Compound	Symmetry	Theory	Formation energy [eV per atom]
Nd2ScSi2	#127	r2SCAN	-0.78
YMnC2	#194	r2SCAN	-0.32
EuScGe	I4/mmm	r2SCAN	-0.75
CsMn2PuCl8	#148	r²SCAN+U	-1.98
YAg3Cl7	#8	r²SCAN+rVV10	-1.34
MoSb	#129	r²SCAN+rVV10	0.10
CuAuAl2Te4	#31	r²SCAN+rVV10	-0.34
ScMg3Ir8	#156	r2SCAN	-0.47
Ba2CePaS6	#14	r²SCAN+rVV10	-2.29
CaMg2Pd4Sn	R-3m	r2SCAN	-0.65
BaZn2Al2	#139	r2SCAN	-0.23
MgBr2·4H2O	P21/c	r²SCAN+rVV10	-1.26